DFT results

| formula | space group | method | result |
|---|---|---|---|
| Cd4Hg2S3Se3 | Cm | PET-OMAD-S (machine-learned potential) | bulk modulus B0 54 GPa |
| Cd₂ZnSeTe₂ | Cm, monoclinic | HSE12s | calculated band-gap energy 1.66 eV |